Simulation summary

When the band of the twist of CH2 bonded to N and Ru (mixed with the rock of CH2 bonded to N and Ru; rock of CH3 bonded to N; one mode per cell) at the reacting site after the step NMe2* → MeN=CH2* + H* (earlier: NMe2 is adsorbed alone) on bare Ru(0001) surface (1.0 nm² per periodic cell) is calculated with r2SCAN+rVV10 (remark: not checked against measurements; the product may have lower forms), the out-of-plane IR intensity per cell is 0.0 km/mol. We ran HISS on the Be_Ga–V_O pair in monoclinic gallium oxide (CN(Ga site) = 6 O at 2.00 Å on average, CN(O site) = 3 Ga at 1.87 Å on average, total moment 1 μ_B in the 0 charge state and 0 μ_B in the -1 charge state, using the metastable structure of the 0 charge state) (remark: one charge is never the lowest (negative U); such values missed their lab check) and found that its vertical photoluminescence energy for electron capture at charge 0 is 0.75 eV and its vertical photoionization energy for electron emission from charge state -1 is 3.79 eV. We ran PBEsol (partly with r2SCAN force constants) + T-matrix and Boltzmann transport on Cr on Zn's site in wurtzite ZnO (P63mc) (charge +2, 2 unpaired electrons, no free-carrier scattering, 1e20 defects/cm³, averaged over directions) (remark: the same calculation in r2SCAN missed its lab check on dopants that give free carriers; the defect's scattering is probably a little low; leaves out scattering by the defect's spin or reorientation) and found that its κL at 200 K is 55.1 W/mK, its κL at 400 K is 26.0 W/mK and its κL at 600 K is 16.4 W/mK. When an O atom (bonded to 2 In and 2 Ga; 3.51 Å from the defect) at interstitial H (charge +1; as a hydroxyl; nearest metals Zn at 2.4 Å, In at 2.7 Å, In at 2.8 Å, Zn at 2.9 Å and Ga at 3.2 Å) in amorphous phase of In-Ga-Zn-O with 1:4:1 cation stoichiometry is calculated with r²SCAN (remark: such values missed their lab check; a learned potential made the glass), the ¹⁷O quadrupole coupling constant (C_Q) is 1.65 MHz and the quadrupolar asymmetry parameter ηQ is 0.45. We ran HSE06 on the Al_Si–Si_N pair in beta-silicon nitride (charge +1, spin 1/2, on the N site with 3 Si at a mean 1.73 Å, about C1 symmetry, nucleus: N with 2 Si at 1.70 to 1.71 Å and 1 Al at 1.78 Å, 2.94 Å from the atom with the most spin) (remark: this charge is never the stable one) and found that its isotropic ¹⁴N hfcc is 23.4 MHz, its axial part b of the ¹⁴N hyperfine interaction (A∥ = a_iso + 2b) is 4.12 MHz, its atomic spin population (Voronoi partitioning) is 0.082 electrons, its s-projected spin magnetization within the atom's PAW sphere is 0.009 electrons and its p-orbital spin population in the atom's PAW sphere is 0.053 electrons. We ran r²SCAN on Al-doped 4H-SiC (P6₃mc, 0.781% of C sites substituted, 3.8×10²⁰ cm⁻³) (periodic array of neutral dopants, site beside 4 Si (quasi-cubic), at the undoped r2SCAN lattice, a competing form, moved to the site beside 4 Si (hexagonal), site symmetry 3m) (remark: not checked against measurements) and found that its total-energy difference from the preferred dopant configuration with site point group 3m is 0.01 eV, its mean NN distance dNN of Al is 2.206 Å, its shortest Al nearest-neighbor distance is 2.197 Å, its d_max(Al–NN) is 2.209 Å, its displacement Δr of Al relative to the host lattice site is 0.03 Å and its total spin moment per impurity is 1 Bohr magnetons. When Sc on Hf's site next to Ta on Hf's site in HfO2 (Pca21) (charge +1, spin 1/2, about C1 symmetry, nucleus: O with 1 Sc at 2.15 Å and 2 Hf at 2.24 Å, with the most spin) is calculated with DD-PBE0 on HSE06 geometries (remark: the electron may be partly the host's own), the isotropic part of the ¹⁷O hyperfine tensor is -44.0 MHz, the electron–nuclear dipolar coupling constant T for ¹⁷O (A∥ = A_iso + 2T) is -120 MHz, the ¹⁷O quadrupolar coupling constant CQ is -13.4 MHz and the atomic spin population (Voronoi partitioning) is 0.793 electrons. When an O atom (bonded to 1 Ga and 2 Zn; 2.73 Å from the defect) at interstitial H (charge -1; as H on metal; nearest metals Zn at 1.7 Å, Ga at 1.9 Å, Zn at 2.1 Å, Ga at 2.4 Å and Zn at 2.9 Å) in amorphous phase of In-Ga-Zn-O with 1:3:6 cation stoichiometry is calculated with r²SCAN (remark: such values missed their lab check; a learned potential made the glass; usually not the lowest form at this charge), the ¹⁷O quadrupole coupling constant (C_Q) is 4.71 MHz and the quadrupolar asymmetry parameter ηQ is 0.27. When the band of the antisymmetric C-H stretch of CH3 bonded to In (4 modes per cell) at the reacting site after the step Hf-O-H* + InMe3 → Hf-O-InMe2* + CH4 (earlier: HfCl4 binds at O-H and loses Cl as HCl, then H2O replaces the grafted group's Cl with OH, releasing HCl (three times)) on α-cristobalite SiO2(101) with 4.9 single silanols per nm² (1.6 nm² cell) is calculated with r2SCAN+rVV10 (remark: not checked against measurements; the product may have lower forms), the out-of-plane IR intensity per cell is 8.3 km/mol. When Al on Zn's site in ZnTe (F-43m) (charge +1, no free-carrier scattering, 1e20 defects/cm³) is calculated with r2SCAN + T-matrix and Boltzmann transport (remark: this method missed its lab check on dopants that give free carriers), the mean inverse phonon lifetime at 0.5 THz from the defect mass difference alone is 0.0081 ns⁻¹, the mean inverse phonon lifetime at 1 THz from the defect mass difference alone is 0.20 ns⁻¹, the mean inverse phonon lifetime at 1.5 THz from the defect mass difference alone is 2.5 ns⁻¹ and the mean inverse phonon lifetime at 2 THz from the defect mass difference alone is 10 ns⁻¹. When a Ga atom (bonded to 2 N at 1.91 to 1.94 Å and 1 Ga at 2.47 Å; 2.5 Å from the defect's centre; 1.4 Å into the GaN from the interface at the Ga face (0001) of GaN) at an N vacancy with added F (charge 0; 0.2 Å into the GaN from the interface at the Ga face (0001) of GaN) in a stack of SiO₂ on polar GaN surfaces is calculated with HSE06 ΔSCF (remark: atoms' shifts narrowly missed their lab check; one small model of the interface), the Ga 2p core-level shift relative to the same atom in the defect-free structure is -0.45 eV. When an ordered monolayer of the carboxylic acid C11H5F17O2 (R-COOH → RCOO* + ½ H2, R = 1H,1H,2H,2H-perfluorodecyl) on pristine Pt(111) (molecular coverage 3.75 nm⁻², 1 per periodic cell) is calculated with rev-vdW-DF2 (remark: this kind of calculation missed its lab check; such changes were mostly too negative), the work function change upon coating is 0.13 eV. We ran RPBE//rev-vdW-DF2 on the C54-TiSi₂(111) surface step SiH₃N(CH₃)₂(a) → SiH₂N(CH₃)₂(a) + H(a) (Si-terminated, 8.8 CH₃/nm² preadsorbed) (slab cell with a surface area of 1.36 nm²) (remark: the barrier may be far too high, as the path may not begin at the reactant's lowest pose; the surface itself rearranges; the layer rearranges into a higher form than its reference, and a lower one may exist; may include a further rebuilding of the surface) and found that its transition-state level on the energy profile, with the gas-phase reactant as zero is 2.27 eV. When the reaction O(g) → O(surface) on O-covered GaAs(110) at a coverage of 0.7 O atoms/nm², starting from the clean surface (1.35 nm² slab cell) is calculated with r2SCAN+rVV10 (remark: this method missed its lab check on metals; a rebuilt layer, which a real surface needn't reach), the average reaction energy from zero to this coverage is -4.56 eV. We ran DD-PBE0 on HSE06 geometries on S on C's site next to a vacancy of Si in 4H-SiC (P63mc) (4H polytype, charge +1, spin 3/2, on the hexagonal site of Si and the quasi-cubic site of C, about Cs symmetry, nucleus: Si with 4 C at 1.85 to 1.90 Å, 1.85 Å from the atom with the most spin, mean of 2 alike) (remark: a state with opposed spins is lower; the ground state is unsure; the isotropic part lacks core polarization) and found that its ²⁹Si isotropic hyperfine coupling constant is 9.93 MHz and its axial component b of the ²⁹Si hyperfine tensor (A∥ = a + 2b) is -0.17 MHz. When the transition state of the gas-phase ligand exchange Rh(acac)(cod) + SiCl4 → Rh(cod)Cl + SiCl3OC(CH3)(CHC(CH3)(O)) (singlet path, step 1 of 2; acac: acetylacetonate, cod: 1,5-cyclooctadiene) is calculated with ωB97X-D3(BJ), the imaginary frequency ν‡ (absolute value) is 141 cm-1 and the Σq_Hirshfeld (atoms of reactant 1) is 0.12 e.